Relaxed structures from a DFT study of Hf on Al's site next to a vacancy of O in Al2O3 (C2/m)

They can include metastable forms and reference structures, such as a clean host or a free molecule. Learned potentials proposed many of the starting structures, and made any amorphous part.

A periodic cell (Al75HfO113, charge -1), relaxed in DD-r2SCAN (33.2% exact exchange):
189
Lattice="1.3586 11.5454 -5.41 -10.3475 5.7727 -5.41 3.1359 7.2159 10.82" pbc="T T T"
Al -8.347 14.397 -9.207
Al -8.345 17.358 -9.209
O -7.934 11.57 -7.53
O -7.954 14.439 -7.517
O -7.953 17.322 -7.52
Al -5.136 12.985 -6.998
Al -5.155 15.88 -7.002
O -4.206 11.545 -6.706
O -4.224 14.44 -6.707
Al -8.25 10.135 -6.398
Al -8.253 12.998 -6.393
Al -2.402 14.438 -6.393
Al -8.255 15.88 -6.392
O -6.42 10.131 -5.767
O -0.577 11.577 -5.773
O -6.429 12.997 -5.768
O -6.44 15.874 -5.769
O -6.439 18.753 -5.776
O -2.541 10.108 -5.053
O -8.386 5.905 -4.964
O -8.395 8.71 -5.045
O -8.406 11.56 -5.048
O -2.556 13.001 -5.042
O -8.411 14.429 -5.043
O -2.563 15.886 -5.041
Al -0.716 10.106 -4.476
Al -6.588 5.777 -4.421
Al -6.579 8.669 -4.42
Al -6.584 11.546 -4.424
Al -0.738 12.989 -4.44
Al -6.596 14.424 -4.42
Al -6.602 17.305 -4.427
Al -6.605 20.195 -4.402
O 1.155 10.105 -4.181
O -4.754 8.676 -4.091
O -4.761 11.549 -4.086
O 1.074 13.019 -4.088
O -4.772 14.428 -4.09
O -4.778 17.305 -4.093
Al -3.837 7.224 -3.809
Al -3.815 10.111 -3.817
Al -3.832 12.992 -3.81
Al -3.84 15.869 -3.805
O -6.917 4.333 -3.276
O -6.876 7.238 -3.281
O -1.026 8.679 -3.308
O -6.898 10.114 -3.287
O -1.02 11.536 -3.305
O -6.906 12.981 -3.289
O -1.06 14.434 -3.296
O -6.919 15.859 -3.295
O -6.941 18.728 -3.307
O -6.917 21.614 -3.282
O -3.449 4.338 -2.111
O -3.439 7.223 -2.113
O -3.431 10.107 -2.119
O -3.434 12.979 -2.118
O -3.439 15.851 -2.114
O -3.413 18.693 -2.117
Al -0.691 2.939 -1.615
Al -0.671 5.801 -1.612
Al -6.506 7.223 -1.59
Al -0.661 8.673 -1.61
Al -6.514 10.101 -1.592
Al -0.658 11.551 -1.606
Al -6.521 12.975 -1.592
Al -0.655 14.435 -1.605
Al -6.527 15.844 -1.598
Al -0.657 17.314 -1.599
Al -6.549 18.707 -1.611
Al -6.377 21.673 -1.563
O 0.265 4.372 -1.324
O -5.582 5.777 -1.301
O 0.268 7.233 -1.314
O -5.573 8.666 -1.307
O 0.273 10.109 -1.32
O -5.582 11.541 -1.282
O 0.273 12.993 -1.317
O -5.58 14.411 -1.318
O 0.282 15.874 -1.32
O -5.591 17.275 -1.318
O -5.572 20.072 -1.325
Al -3.759 5.778 -0.983
Al -3.75 8.662 -0.99
Al -3.748 11.542 -0.989
Al 2.098 12.995 -0.987
Al -3.751 14.419 -0.987
Al -3.76 17.285 -0.979
Al -3.762 20.129 -0.992
O -1.956 2.917 -0.361
O -1.945 5.784 -0.365
O -1.938 8.661 -0.37
O -1.936 11.544 -0.364
O -1.935 14.424 -0.368
O -1.93 17.29 -0.357
O -7.785 10.103 -0.349
O -7.789 12.98 -0.349
O -3.912 10.097 0.35
O -3.912 12.988 0.35
O -3.916 7.217 0.367
O 1.931 11.534 0.359
O 1.936 14.423 0.354
O -3.914 15.861 0.367
O -3.905 18.713 0.372
O -3.893 21.517 0.45
Al -2.102 4.329 0.987
Al -2.096 7.211 0.984
Al -2.097 10.099 0.992
Al -2.093 12.987 0.992
Al -2.086 15.874 0.986
Al -2.086 18.755 0.995
Al -7.965 11.544 1.056
O -0.274 4.339 1.312
O -0.269 7.212 1.309
O -6.138 8.626 1.297
O -0.272 10.097 1.307
O -0.269 12.981 1.305
O -6.141 14.459 1.292
O -0.259 15.869 1.305
O -6.142 17.323 1.311
O -0.259 18.752 1.313
O -6.146 20.185 1.32
O -6.102 11.543 1.423
Al 0.666 2.902 1.592
Al 0.662 5.775 1.602
Al -5.196 7.196 1.609
Al 0.654 8.655 1.603
Al -5.191 10.055 1.581
Al 0.655 11.54 1.6
Al -5.192 13.032 1.579
Al 0.66 14.424 1.599
Al -5.2 15.889 1.604
Al 0.666 17.311 1.604
Al -5.198 18.756 1.593
O -2.407 5.769 2.114
O -2.39 8.646 2.103
O -2.412 11.542 2.114
O -2.384 14.437 2.104
O -2.389 17.313 2.121
O -2.378 20.188 2.133
O -4.69 9.939 3.228
O -4.69 13.149 3.226
O 1.062 2.892 3.29
O 1.062 5.773 3.296
O 1.052 8.652 3.296
O 1.041 11.536 3.294
O 1.035 14.412 3.292
O -4.771 15.941 3.287
O 1.044 17.315 3.294
O 1.04 20.218 3.299
Al -2.032 8.651 3.807
Al -2.057 11.54 3.828
Al -2.025 14.434 3.807
Al -1.999 17.318 3.817
O -1.084 7.211 4.091
O -1.103 10.096 4.088
O -1.107 12.982 4.093
O -6.927 14.562 4.082
O -1.078 15.87 4.098
Al 0.751 4.331 4.429
Al 0.742 7.212 4.433
Al 0.721 10.097 4.423
Hf -5.496 11.544 4.375
Al 0.714 12.981 4.422
Al -5.117 14.507 4.414
Al 0.761 15.867 4.41
Al 0.769 18.763 4.413
O 2.537 10.097 5.042
O 2.528 12.964 5.045
O 2.554 15.847 5.044
O -3.289 8.614 5.06
O -3.268 11.544 5.111
O -3.287 14.476 5.059
O 0.585 5.767 5.776
O 0.569 8.657 5.765
O 0.557 11.544 5.764
O 0.57 14.43 5.771
Al 2.378 8.666 6.415
Al -3.452 10.101 6.402
Al 2.377 11.557 6.386
Al 2.389 14.44 6.373
O -1.627 10.097 6.738
O -1.629 12.998 6.741
Al -0.7 8.655 7.015
Al -0.71 11.547 7.012
O 2.07 7.246 7.538
O 2.044 10.132 7.511
O 2.058 13.003 7.518
Al 2.613 7.19 9.255

A periodic cell (Al75HfO113, charge +1), relaxed in r2SCAN:
189
Lattice="1.3651 11.64 -5.4524 -10.4439 5.82 -5.4524 3.1743 7.275 10.9047" pbc="T T T"
Al -8.41 14.559 -9.295
Al -8.409 17.485 -9.294
O -8.041 11.631 -7.585
O -8.008 14.549 -7.587
O -8.01 17.462 -7.586
Al -5.214 13.09 -7.064
Al -5.218 16.006 -7.068
O -4.266 11.641 -6.773
O -4.278 14.548 -6.779
Al -8.327 13.096 -6.452
Al -2.456 14.521 -6.482
Al -8.326 16.003 -6.453
Al -8.322 10.182 -6.442
O -6.494 10.183 -5.817
O -0.587 11.623 -5.82
O -6.502 13.088 -5.819
O -6.5 16.004 -5.816
O -6.502 18.921 -5.816
O -8.481 8.733 -5.096
O -2.578 10.181 -5.088
O -8.483 11.633 -5.096
O -2.574 13.093 -5.082
O -8.49 14.542 -5.089
O -2.64 16.005 -5.09
Al -6.657 5.82 -4.454
Al -6.652 8.73 -4.456
Al -0.741 10.152 -4.458
Al -6.653 11.637 -4.455
Al -0.738 12.994 -4.473
Al -6.672 14.542 -4.457
Al -6.671 17.464 -4.455
Al -6.656 20.373 -4.454
O -4.814 8.733 -4.131
O 1.099 10.199 -4.129
O -4.813 11.635 -4.129
O 1.097 13.14 -4.125
O -4.83 14.533 -4.133
O -4.83 17.476 -4.131
Al -3.877 7.277 -3.85
Al -3.872 10.183 -3.842
Al -3.88 13.088 -3.838
Al -3.947 16.005 -3.832
O -6.975 4.366 -3.322
O -6.974 7.278 -3.322
O -1.066 8.715 -3.321
O -6.977 10.184 -3.319
O -1.055 11.602 -3.317
O -6.978 13.089 -3.32
O -6.966 16.003 -3.323
O -6.981 18.919 -3.322
O -6.976 21.825 -3.321
O -1.072 14.419 -3.241
O -3.475 4.364 -2.119
O -3.484 7.289 -2.139
O -3.469 10.192 -2.134
O -3.47 13.101 -2.132
O -3.456 16.005 -2.146
O -3.47 18.912 -2.133
Al -0.643 5.836 -1.642
Al -6.581 7.284 -1.615
Al -0.659 8.731 -1.619
Al -6.568 10.19 -1.612
Al -0.662 11.622 -1.606
Al -6.569 13.096 -1.615
Al -6.577 16.004 -1.614
Al -6.569 18.912 -1.618
Al -6.565 21.817 -1.616
Al -0.655 14.508 -1.519
Al -0.656 17.508 -1.52
O 0.253 16.008 -1.407
O -5.645 5.825 -1.327
O 0.278 7.282 -1.324
O -5.633 8.733 -1.323
O 0.279 10.177 -1.322
O -5.628 11.643 -1.326
O 0.286 13.067 -1.299
O -5.63 14.553 -1.331
O -5.631 17.455 -1.33
O -5.627 20.363 -1.328
O 0.229 4.36 -1.24
Al -3.822 5.849 -1.029
Al -3.798 8.749 -1.004
Al -3.79 11.646 -0.996
Al 2.124 13.087 -0.993
Al -3.797 14.55 -0.993
Al -3.796 17.463 -0.994
Al -3.788 20.372 -0.997
O -1.953 2.841 -0.4
O -1.954 5.886 -0.401
O -1.954 8.744 -0.368
O -7.86 10.187 -0.363
O -1.956 11.646 -0.362
O -7.861 13.094 -0.366
O -1.967 14.551 -0.338
O -1.967 17.461 -0.339
O -3.941 7.277 0.371
O -3.946 10.19 0.364
O 1.957 11.638 0.367
O -3.949 13.098 0.366
O 1.945 14.56 0.36
O -3.953 16.006 0.361
O -3.951 18.913 0.365
O -3.946 21.825 0.362
Al -2.106 7.376 0.98
Al -2.112 10.219 0.999
Al -8.019 11.637 0.997
Al -2.124 13.102 1.016
Al -2.13 16.009 1.021
Al -2.127 18.919 1.013
Hf -2.022 4.365 1.087
O -0.27 7.23 1.327
O -6.18 8.736 1.323
O -0.271 10.174 1.322
O -6.181 11.641 1.324
O -0.278 13.096 1.33
O -6.182 14.549 1.32
O -0.274 16.002 1.3
O -6.185 17.461 1.326
O -0.281 18.904 1.327
O -6.177 20.377 1.322
Al 0.685 2.992 1.617
Al 0.684 5.739 1.617
Al -5.246 7.284 1.614
Al 0.663 8.706 1.61
Al -5.24 10.189 1.613
Al 0.662 11.634 1.612
Al -5.243 13.095 1.613
Al 0.666 14.548 1.621
Al -5.247 16.005 1.607
Al 0.665 17.454 1.618
Al -5.245 18.918 1.607
O -2.421 8.769 2.136
O -2.432 11.652 2.14
O -2.44 14.557 2.146
O -2.442 17.461 2.146
O -2.44 20.37 2.135
O -2.438 5.951 2.211
O 1.061 2.913 3.332
O 1.06 5.819 3.332
O 1.067 8.73 3.317
O -4.831 10.183 3.318
O 1.068 11.641 3.319
O -4.835 13.093 3.318
O 1.069 14.551 3.323
O -4.868 16.01 3.32
O 1.068 17.451 3.321
O 1.056 20.354 3.312
Al -2.03 8.755 3.848
Al -2.029 11.651 3.848
Al -2.026 14.553 3.85
Al -2.026 17.459 3.849
O -1.088 10.2 4.135
O -6.991 11.629 4.125
O -1.088 13.101 4.134
O -6.991 14.53 4.126
O -1.085 16.006 4.128
O -1.079 7.309 4.153
Al 0.744 18.897 4.45
Al 0.764 4.366 4.464
Al 0.761 7.285 4.457
Al 0.75 10.188 4.451
Al -5.151 11.638 4.455
Al 0.751 13.094 4.454
Al -5.15 14.543 4.456
Al 0.752 15.998 4.458
O -3.322 8.729 5.091
O 2.58 10.184 5.084
O -3.321 11.643 5.091
O 2.584 13.092 5.083
O -3.321 14.553 5.088
O 2.587 16 5.088
O 0.582 5.813 5.812
O 0.595 8.731 5.818
O 0.593 11.64 5.819
O -5.312 13.101 5.815
O 0.595 14.548 5.817
Al 2.424 8.725 6.442
Al 2.424 11.637 6.432
Al 2.429 14.543 6.439
Al -3.484 10.187 6.45
O -1.64 10.182 6.784
O -1.638 13.093 6.784
Al -0.706 8.721 7.053
Al -0.699 11.637 7.065
O 2.102 7.272 7.581
O 2.113 10.186 7.576
O 2.114 13.088 7.575
Al 2.516 7.258 9.283
Al 2.532 10.158 9.264

A periodic cell (Al75HfO113, net moment 1 μB), relaxed in r2SCAN:
189
Lattice="1.3651 11.64 -5.4524 -10.4439 5.82 -5.4524 3.1743 7.275 10.9047" pbc="T T T"
Al -8.408 14.543 -9.288
Al -8.4 17.45 -9.286
O -8.05 11.623 -7.576
O -8 14.542 -7.582
O -7.996 17.447 -7.579
Al -5.206 13.09 -7.064
Al -5.205 16.004 -7.066
O -4.272 11.633 -6.775
O -4.271 14.545 -6.785
Al -2.438 14.543 -6.456
Al -8.338 10.182 -6.416
Al -8.326 13.093 -6.437
Al -8.319 15.998 -6.445
O -6.504 10.181 -5.815
O -0.596 11.608 -5.817
O -6.495 13.09 -5.818
O -6.487 16.005 -5.813
O -6.494 18.919 -5.815
O -8.49 8.718 -5.088
O -2.587 10.169 -5.089
O -8.488 11.649 -5.087
O -2.583 13.072 -5.086
O -8.475 14.557 -5.087
O -2.607 16.005 -5.127
Al -6.654 5.817 -4.456
Al -0.747 10.155 -4.455
Al -0.747 13.012 -4.455
Al -6.647 14.552 -4.455
Al -6.65 17.461 -4.456
Al -6.657 20.372 -4.46
Al -6.667 8.729 -4.45
Al -6.664 11.642 -4.448
O -4.821 8.73 -4.137
O 1.097 10.173 -4.124
O -4.818 11.639 -4.129
O 1.089 13.058 -4.121
O -4.807 14.549 -4.129
O -4.808 17.465 -4.126
Al -3.867 16.007 -3.853
Al -3.884 7.276 -3.847
Al -3.882 10.183 -3.843
Al -3.875 13.091 -3.837
O -6.969 4.361 -3.322
O -6.967 7.27 -3.322
O -1.067 8.711 -3.318
O -6.969 10.186 -3.318
O -1.074 11.591 -3.312
O -6.963 13.102 -3.319
O -1.115 14.42 -3.255
O -6.965 16.008 -3.321
O -6.972 18.918 -3.322
O -6.977 21.824 -3.321
O -3.465 4.363 -2.14
O -3.495 7.286 -2.141
O -3.482 10.189 -2.134
O -3.484 13.094 -2.126
O -3.465 16.006 -2.137
O -3.481 18.919 -2.126
Al -0.649 5.849 -1.641
Al -6.573 7.279 -1.616
Al -0.663 8.734 -1.611
Al -6.571 10.19 -1.613
Al -0.66 11.625 -1.608
Al -6.569 13.098 -1.612
Al -0.667 14.51 -1.563
Al -6.569 16.006 -1.616
Al -0.668 17.504 -1.564
Al -6.566 18.915 -1.617
Al -6.569 21.819 -1.615
O 0.253 16.007 -1.421
O -5.638 5.824 -1.331
O 0.285 7.289 -1.328
O -5.638 8.735 -1.322
O 0.284 10.179 -1.32
O -5.636 11.644 -1.32
O 0.285 13.071 -1.3
O -5.632 14.554 -1.322
O -5.631 17.46 -1.323
O -5.631 20.368 -1.323
O 0.201 4.361 -1.216
Al -3.804 5.825 -1.005
Al -3.799 8.738 -1.002
Al -3.795 11.642 -0.995
Al 2.126 13.087 -1.002
Al -3.795 14.551 -0.998
Al -3.793 17.461 -0.999
Al -3.79 20.373 -0.995
O -1.963 2.807 -0.43
O -1.963 5.92 -0.432
O -1.96 8.759 -0.367
O -7.863 10.188 -0.366
O -1.957 11.648 -0.364
O -7.861 13.097 -0.363
O -1.963 14.551 -0.346
O -1.964 17.462 -0.346
O -3.948 7.298 0.365
O -3.951 10.2 0.364
O 1.966 11.641 0.369
O -3.95 13.099 0.369
O 1.95 14.559 0.357
O -3.952 16.006 0.365
O -3.95 18.913 0.37
O -3.945 21.82 0.365
Hf -1.802 4.365 1.047
Al -2.112 7.359 0.996
Al -2.112 10.216 0.995
Al -8.025 11.637 0.995
Al -2.122 13.104 1.007
Al -2.126 16.009 1.009
Al -2.124 18.915 1.007
O -0.275 7.313 1.33
O -6.181 8.734 1.327
O -0.268 10.198 1.326
O -6.185 11.64 1.327
O -0.277 13.104 1.33
O -6.181 14.546 1.322
O -0.274 16.006 1.296
O -6.183 17.457 1.329
O -0.282 18.908 1.325
O -6.175 20.366 1.322
Al 0.611 2.969 1.6
Al 0.612 5.761 1.599
Al -5.238 7.281 1.615
Al 0.68 8.741 1.616
Al -5.241 10.188 1.613
Al 0.67 11.65 1.611
Al -5.243 13.093 1.615
Al 0.667 14.555 1.612
Al -5.245 16.002 1.612
Al 0.665 17.459 1.612
Al -5.242 18.911 1.614
O -2.439 8.78 2.138
O -2.433 11.657 2.136
O -2.44 14.559 2.141
O -2.442 17.458 2.142
O -2.438 20.366 2.134
O -2.48 5.951 2.196
O 1.065 2.898 3.32
O 1.064 5.834 3.32
O 1.078 8.744 3.324
O -4.839 10.186 3.32
O 1.071 11.648 3.319
O -4.835 13.093 3.32
O 1.065 14.555 3.319
O -4.879 16.014 3.327
O 1.062 17.452 3.318
O 1.046 20.355 3.313
Al -2.029 8.751 3.843
Al -2.028 11.648 3.842
Al -2.031 14.551 3.846
Al -2.038 17.456 3.849
O -1.086 10.199 4.131
O -6.994 11.63 4.128
O -1.089 13.1 4.129
O -6.989 14.524 4.122
O -1.092 16.004 4.124
O -1.083 7.305 4.151
Al 0.762 4.366 4.432
Al 0.758 7.284 4.448
Al 0.754 10.192 4.454
Al -5.152 11.639 4.456
Al 0.751 13.098 4.453
Al -5.155 14.545 4.465
Al 0.746 16.003 4.458
Al 0.741 18.905 4.453
O -3.322 8.729 5.088
O 2.585 10.189 5.084
O -3.32 11.637 5.086
O 2.584 13.095 5.08
O -3.324 14.548 5.085
O 2.583 15.996 5.088
O 0.583 5.815 5.809
O 0.595 8.734 5.821
O 0.595 11.64 5.815
O -5.306 13.084 5.816
O 0.591 14.545 5.816
Al 2.424 8.723 6.442
Al -3.481 10.184 6.45
Al 2.427 11.636 6.432
Al 2.428 14.544 6.439
O -1.64 10.182 6.774
O -1.639 13.09 6.771
Al -0.706 8.724 7.058
Al -0.7 11.636 7.06
O 2.1 7.271 7.585
O 2.122 10.184 7.572
O 2.123 13.087 7.571
Al 2.507 7.257 9.293
Al 2.525 10.148 9.265

A periodic cell (Al75HfO113, charge -1), relaxed in r2SCAN:
189
Lattice="1.3651 11.64 -5.4524 -10.4439 5.82 -5.4524 3.1743 7.275 10.9047" pbc="T T T"
Al -8.431 14.517 -9.281
Al -8.429 17.5 -9.284
O -8.012 11.664 -7.59
O -8.032 14.557 -7.578
O -8.032 17.464 -7.581
Al -5.187 13.092 -7.053
Al -5.205 16.01 -7.056
O -4.25 11.64 -6.759
O -4.268 14.558 -6.759
Al -8.329 10.217 -6.451
Al -8.332 13.104 -6.446
Al -2.43 14.556 -6.445
Al -8.334 16.01 -6.445
O -6.483 10.212 -5.813
O -0.589 11.671 -5.817
O -6.493 13.103 -5.814
O -6.503 16.004 -5.815
O -6.503 18.906 -5.822
O -8.473 8.779 -5.084
O -2.57 10.191 -5.092
O -8.484 11.654 -5.087
O -2.583 13.108 -5.081
O -8.49 14.547 -5.083
O -2.59 16.017 -5.08
O -8.463 5.946 -5.003
Al -6.648 5.822 -4.455
Al -6.642 8.739 -4.453
Al -0.729 10.189 -4.509
Al -6.646 11.64 -4.457
Al -0.749 13.095 -4.474
Al -6.658 14.542 -4.453
Al -6.664 17.447 -4.459
Al -6.667 20.362 -4.434
O 1.159 10.188 -4.215
O -4.801 8.746 -4.124
O -4.808 11.644 -4.118
O 1.08 13.125 -4.122
O -4.819 14.547 -4.122
O -4.824 17.447 -4.125
Al -3.875 7.283 -3.839
Al -3.856 10.193 -3.847
Al -3.871 13.098 -3.84
Al -3.88 15.999 -3.835
O -6.979 4.368 -3.3
O -6.94 7.296 -3.307
O -1.039 8.75 -3.333
O -6.962 10.196 -3.312
O -1.033 11.631 -3.33
O -6.969 13.087 -3.315
O -1.071 14.551 -3.321
O -6.982 15.989 -3.32
O -7.004 18.882 -3.332
O -6.979 21.792 -3.305
O -3.482 4.373 -2.128
O -3.472 7.282 -2.13
O -3.465 10.189 -2.136
O -3.467 13.085 -2.135
O -3.472 15.982 -2.131
O -3.445 18.849 -2.135
Al -0.696 2.963 -1.627
Al -0.677 5.849 -1.624
Al -6.564 7.282 -1.603
Al -0.667 8.744 -1.622
Al -6.572 10.184 -1.603
Al -0.664 11.646 -1.618
Al -6.578 13.081 -1.604
Al -0.662 14.553 -1.617
Al -6.584 15.974 -1.61
Al -0.663 17.456 -1.611
Al -6.605 18.861 -1.623
Al -6.427 21.856 -1.572
O 0.267 4.408 -1.333
O -5.631 5.825 -1.311
O 0.269 7.292 -1.324
O -5.624 8.737 -1.317
O 0.274 10.192 -1.33
O -5.632 11.635 -1.291
O 0.274 13.099 -1.326
O -5.63 14.529 -1.327
O 0.283 16.004 -1.33
O -5.641 17.416 -1.328
O -5.62 20.236 -1.334
Al -3.793 5.825 -0.993
Al -3.785 8.733 -0.999
Al -3.783 11.636 -0.998
Al 2.116 13.101 -0.997
Al -3.785 14.537 -0.997
Al -3.794 17.428 -0.989
Al -3.798 20.296 -1.002
O -1.974 2.94 -0.365
O -1.963 5.831 -0.368
O -1.957 8.733 -0.373
O -7.855 10.185 -0.352
O -1.955 11.638 -0.367
O -7.859 13.087 -0.353
O -1.953 14.542 -0.371
O -1.948 17.433 -0.361
O -3.949 7.276 0.37
O -3.946 10.18 0.354
O 1.949 11.629 0.362
O -3.946 13.095 0.354
O 1.954 14.541 0.357
O -3.947 15.992 0.37
O -3.938 18.869 0.375
O -3.925 21.701 0.453
Al -2.119 4.364 0.996
Al -2.113 7.27 0.994
Al -2.114 10.182 1.002
Al -2.111 13.093 1.002
Al -2.103 16.004 0.996
Al -2.104 18.91 1.004
Al -8.035 11.638 1.067
O -0.275 4.374 1.321
O -0.271 7.271 1.319
O -6.19 8.697 1.308
O -0.273 10.18 1.317
O -0.271 13.088 1.315
O -6.193 14.577 1.303
O -0.262 15.999 1.315
O -6.194 17.465 1.32
O -0.261 18.906 1.322
O -6.198 20.351 1.33
O -6.156 11.638 1.43
Al 0.671 2.926 1.604
Al 0.668 5.822 1.614
Al -5.242 7.255 1.621
Al 0.66 8.726 1.615
Al -5.237 10.139 1.594
Al 0.661 11.635 1.612
Al -5.239 13.137 1.593
Al 0.666 14.542 1.611
Al -5.246 16.02 1.615
Al 0.67 17.453 1.616
Al -5.243 18.91 1.605
O -2.425 5.816 2.132
O -2.41 8.717 2.121
O -2.43 11.636 2.131
O -2.404 14.555 2.122
O -2.408 17.455 2.138
O -2.397 20.355 2.149
O 1.074 2.915 3.315
O 1.073 5.82 3.321
O 1.063 8.723 3.32
O -4.73 10.031 3.256
O 1.053 11.631 3.318
O -4.73 13.246 3.254
O 1.047 14.531 3.317
O -4.809 16.069 3.311
O 1.055 17.457 3.318
O 1.053 20.383 3.324
Al -2.043 8.722 3.838
Al -2.036 14.552 3.838
Al -2.011 17.46 3.847
Al -2.07 11.634 3.858
O -1.089 7.27 4.124
O -1.108 10.179 4.121
O -1.112 13.088 4.125
O -6.982 14.682 4.115
O -1.083 16 4.131
Hf -5.54 11.639 4.41
Al -5.159 14.623 4.446
Al 0.772 15.998 4.442
Al 0.78 18.916 4.445
Al 0.761 4.366 4.462
Al 0.753 7.271 4.466
Al 0.732 10.18 4.456
Al 0.725 13.087 4.454
O -3.316 8.688 5.098
O 2.564 10.179 5.081
O 2.555 13.07 5.084
O -3.312 14.591 5.096
O 2.581 15.978 5.084
O -3.291 11.639 5.152
O 0.596 5.815 5.822
O 0.581 8.728 5.811
O 0.569 11.638 5.809
O 0.582 14.548 5.816
Al 2.405 11.651 6.438
Al 2.417 14.559 6.424
Al 2.406 8.736 6.468
Al -3.474 10.186 6.453
O -1.634 10.18 6.79
O -1.635 13.105 6.793
Al -0.7 8.725 7.07
Al -0.71 11.641 7.067
O 2.098 7.304 7.599
O 2.071 10.215 7.571
O 2.085 13.11 7.577
Al 2.653 7.244 9.331
